r2SCAN+rVV10 shifted to the HSE06 gap predicts that CsYP2Se4S3 in C2 has a n∞ of 2.28, an electronic part of the relative permittivity (εel) of 5.21, an index of refraction n for 589 nm light of 2.43, a long-wavelength birefringence of 0.099, a double refraction for 589 nm light of 0.158 and a direct absorption onset at α = 1 μm⁻¹ of 2.74 eV.
r2SCAN+U shifted to the HSE06 gap gives triclinic TiRhF6 in #2 a n∞ of 1.81, an electronic part of the relative permittivity (εel) of 3.27, an index of refraction n for 589 nm light of 1.91, a long-wavelength birefringence of 0.088, a double refraction for 589 nm light of 0.114 and a direct absorption onset at α = 1 μm⁻¹ of 2.83 eV.
r2SCAN+rVV10 shifted to the HSE06 gap gives triclinic Bi3Te2Cl10 in #2 a n∞ of 2.35, an electronic part of the relative permittivity (εel) of 5.52, an index of refraction n for 589 nm light of 2.13, a long-wavelength birefringence of 0.306, a double refraction for 589 nm light of 1.018 and a direct absorption onset at α = 1 μm⁻¹ of 1.76 eV.
r2SCAN+rVV10 shifted to the HSE06 gap gives La4O4ICl3 in P4mm a n∞ of 2.03, an electronic part of the relative permittivity (εel) of 4.10, an index of refraction n for 589 nm light of 2.07, a long-wavelength birefringence of 0.037, a double refraction for 589 nm light of 0.039 and an Abbe number Vd of 36.
r2SCAN shifted to the HSE06 gap gives Cs3(BH4)(B12H12) in P23 a n∞ of 1.61, an electronic part of the relative permittivity (εel) of 2.60, an index of refraction n for 589 nm light of 1.64, an Abbe number Vd of 41, a direct absorption onset at α = 1 μm⁻¹ of 6.76 eV and a theoretical absorption onset relative to the band gap of 0.60 eV.
r2SCAN+rVV10 shifted to the HSE06 gap predicts that monoclinic C17H15BrO in #5 has a n∞ of 1.77, an electronic part of the relative permittivity (εel) of 3.13, an index of refraction n for 589 nm light of 1.81, a long-wavelength birefringence of 0.119, a double refraction for 589 nm light of 0.132 and an Abbe number Vd of 27.
r2SCAN shifted to the HSE06 gap gives monoclinic UY2Li3S6 in #12 a n∞ of 2.67, an electronic part of the relative permittivity (εel) of 7.11, an index of refraction n for 589 nm light of 2.19, a long-wavelength birefringence of 0.507, a double refraction for 589 nm light of 0.225 and a direct absorption onset at α = 1 μm⁻¹ of 0.97 eV.
r2SCAN shifted to the HSE06 gap predicts that orthorhombic Ti3La2Cs2O10 in #42 has a n∞ of 2.11, an electronic part of the relative permittivity (εel) of 4.45, an index of refraction n for 589 nm light of 2.17, a long-wavelength birefringence of 0.050, a double refraction for 589 nm light of 0.050 and an Abbe number Vd of 27.
r2SCAN+rVV10 shifted to the HSE06 gap predicts that triclinic C28H34CoN4O12 in #2 has a n∞ of 1.68, an electronic part of the relative permittivity (εel) of 2.84, an index of refraction n for 589 nm light of 1.71, a long-wavelength birefringence of 0.243, a double refraction for 589 nm light of 0.269 and an Abbe number Vd of 31.
r2SCAN+U+rVV10 shifted to the HSE06 gap gives orthorhombic Fe3Sb2O4Br4 in #64 a n∞ of 2.06, an electronic part of the relative permittivity (εel) of 4.25, an index of refraction n for 589 nm light of 2.15, a long-wavelength birefringence of 0.132, a double refraction for 589 nm light of 0.177 and an Abbe number Vd of 15.
r2SCAN shifted to the HSE06 gap predicts that tetragonal LiCmOSe in #129 has a n∞ of 2.35, an electronic part of the relative permittivity (εel) of 5.54, an index of refraction n for 589 nm light of 2.46, a long-wavelength birefringence of 0.088, a double refraction for 589 nm light of 0.106 and an Abbe number Vd of 17.
r2SCAN shifted to the HSE06 gap predicts that KH2PO4 in I-42d has a n∞ of 1.52, an electronic part of the relative permittivity (εel) of 2.32, an index of refraction n for 589 nm light of 1.53, a long-wavelength birefringence of 0.047, a double refraction for 589 nm light of 0.048 and an Abbe number Vd of 88. Experiment gives it a refractive index of 1.51 (tetragonal, 298 K), an electronic permittivity of 2.16 (single crystal, at 500 nm, along c, square of index near 500 nm, not long-wavelength limit) and a size of the birefringence of 0.034 (single crystal, at 1064 nm).
r2SCAN shifted to the HSE06 gap gives monoclinic NbTaNa2N4 in #10 a n∞ of 2.84, an electronic part of the relative permittivity (εel) of 8.08, an index of refraction n for 589 nm light of 3.28, a long-wavelength birefringence of 0.689, a double refraction for 589 nm light of 1.043 and a direct absorption onset at α = 1 μm⁻¹ of 2.18 eV.
r2SCAN+U shifted to the HSE06 gap gives orthorhombic Mn2Na4O5 in #70 a n∞ of 1.87, an electronic part of the relative permittivity (εel) of 3.48, an index of refraction n for 589 nm light of 1.93, a long-wavelength birefringence of 0.165, a double refraction for 589 nm light of 0.194 and an Abbe number Vd of 20.
r2SCAN+U shifted to the HSE06 gap gives cubic PaCrRa2O6 in #225 a n∞ of 2.07, an electronic part of the relative permittivity (εel) of 4.30, an index of refraction n for 589 nm light of 2.11, an Abbe number Vd of 38, a direct absorption onset at α = 1 μm⁻¹ of 4.90 eV and a theoretical absorption onset relative to the band gap of 0.33 eV.
r2SCAN+U shifted to the HSE06 gap gives Zn2NiIrO6 in P21/c a n∞ of 3.27, an electronic part of the relative permittivity (εel) of 10.7, an index of refraction n for 589 nm light of 3.55, a long-wavelength birefringence of 0.597, a double refraction for 589 nm light of 0.990 and a direct absorption onset at α = 1 μm⁻¹ of 1.43 eV.
r2SCAN+rVV10 shifted to the HSE06 gap predicts that monoclinic InF4 in #12 has a n∞ of 1.42, an electronic part of the relative permittivity (εel) of 2.03, an index of refraction n for 589 nm light of 1.43, a long-wavelength birefringence of 0.102, a double refraction for 589 nm light of 0.107 and an Abbe number Vd of 74.
r2SCAN+rVV10 shifted to the HSE06 gap predicts that orthorhombic ZrGeTe3Se in #36 has a n∞ of 3.53, an electronic part of the relative permittivity (εel) of 12.4, an index of refraction n for 589 nm light of 4.13, a long-wavelength birefringence of 0.590, a double refraction for 589 nm light of 1.003 and a direct absorption onset at α = 1 μm⁻¹ of 1.23 eV.
r2SCAN+rVV10 shifted to the HSE06 gap predicts that rhombohedral GaTe in #160 has a n∞ of 2.98, an electronic part of the relative permittivity (εel) of 8.88, an index of refraction n for 589 nm light of 3.36, a long-wavelength birefringence of 0.117, a double refraction for 589 nm light of 0.135 and a direct absorption onset at α = 1 μm⁻¹ of 1.97 eV. Experiment gives GaTe (C2/m) an electronic permittivity of 6.2.
r2SCAN+rVV10 shifted to the HSE06 gap gives tetragonal InRb4AsCl12 in #123 a n∞ of 1.84, an electronic part of the relative permittivity (εel) of 3.39, an index of refraction n for 589 nm light of 2.13, a long-wavelength birefringence of 0.017, a double refraction for 589 nm light of 0.267 and a direct absorption onset at α = 1 μm⁻¹ of 1.96 eV.
r2SCAN shifted to the HSE06 gap predicts that tetragonal Au2Cs3Br in #123 has a n∞ of 2.17, an electronic part of the relative permittivity (εel) of 4.72, an index of refraction n for 589 nm light of 2.40, a long-wavelength birefringence of 0.036, a double refraction for 589 nm light of 0.103 and a direct absorption onset at α = 1 μm⁻¹ of 2.60 eV.
r2SCAN+U shifted to the HSE06 gap predicts that monoclinic UO5As in #15 has a n∞ of 1.85, an electronic part of the relative permittivity (εel) of 3.40, an index of refraction n for 589 nm light of 1.88, a long-wavelength birefringence of 0.129, a double refraction for 589 nm light of 0.141 and an Abbe number Vd of 33.
r2SCAN shifted to the HSE06 gap + spin-orbit coupling predicts that monoclinic BiAg3Y2S6 in #12 has a n∞ of 3.03, an electronic part of the relative permittivity (εel) of 9.15, an index of refraction n for 589 nm light of 3.93, a long-wavelength birefringence of 0.185, a double refraction for 589 nm light of 0.611 and a direct absorption onset at α = 1 μm⁻¹ of 1.99 eV.
r2SCAN+U shifted to the HSE06 gap predicts that hexagonal SnMn3O8 in #186 has a n∞ of 2.34, an electronic part of the relative permittivity (εel) of 5.48, an index of refraction n for 589 nm light of 2.46, a long-wavelength birefringence of 0.175, a double refraction for 589 nm light of 0.203 and an Abbe number Vd of 14.
r2SCAN shifted to the HSE06 gap gives tetragonal SnCdRb2O4 in #82 a n∞ of 1.79, an electronic part of the relative permittivity (εel) of 3.19, an index of refraction n for 589 nm light of 1.84, a long-wavelength birefringence of 0.044, a double refraction for 589 nm light of 0.039 and an Abbe number Vd of 18.
r2SCAN shifted to the HSE06 gap + spin-orbit coupling gives NaPbScF6 in P-31c a n∞ of 1.57, an electronic part of the relative permittivity (εel) of 2.46, an index of refraction n for 589 nm light of 1.59, a long-wavelength birefringence of 0.006, a double refraction for 589 nm light of 0.005 and an Abbe number Vd of 43.
r2SCAN shifted to the HSE06 gap predicts that K2IrBr2F4 in C2/m has a n∞ of 1.71, an electronic part of the relative permittivity (εel) of 2.92, an index of refraction n for 589 nm light of 1.73, a long-wavelength birefringence of 0.250, a double refraction for 589 nm light of 0.309 and a direct absorption onset at α = 1 μm⁻¹ of 1.96 eV.
r2SCAN+rVV10 shifted to the HSE06 gap predicts that monoclinic UBaCs2Se4 in #10 has a n∞ of 2.11, an electronic part of the relative permittivity (εel) of 4.47, an index of refraction n for 589 nm light of 2.22, a long-wavelength birefringence of 0.115, a double refraction for 589 nm light of 0.163 and a direct absorption onset at α = 1 μm⁻¹ of 2.58 eV.
r2SCAN shifted to the HSE06 gap predicts that K3TaCl2F6 in P-3m1 has a n∞ of 1.53, an electronic part of the relative permittivity (εel) of 2.33, an index of refraction n for 589 nm light of 1.54, a long-wavelength birefringence of 0.007, a double refraction for 589 nm light of 0.007 and an Abbe number Vd of 56.
r2SCAN+rVV10 shifted to the HSE06 gap gives monoclinic CuYRbBr5 in #15 a n∞ of 1.83, an electronic part of the relative permittivity (εel) of 3.34, an index of refraction n for 589 nm light of 1.88, a long-wavelength birefringence of 0.040, a double refraction for 589 nm light of 0.053 and an Abbe number Vd of 22.
r2SCAN+U shifted to the HSE06 gap gives rhombohedral NiN2O6 in #148 a n∞ of 1.75, an electronic part of the relative permittivity (εel) of 3.07, an index of refraction n for 589 nm light of 1.78, a long-wavelength birefringence of 0.057, a double refraction for 589 nm light of 0.060 and an Abbe number Vd of 33.
r2SCAN shifted to the HSE06 gap gives triclinic VO2F in #1 a n∞ of 2.17, an electronic part of the relative permittivity (εel) of 4.72, an index of refraction n for 589 nm light of 2.29, a long-wavelength birefringence of 0.401, a double refraction for 589 nm light of 0.471 and an Abbe number Vd of 13.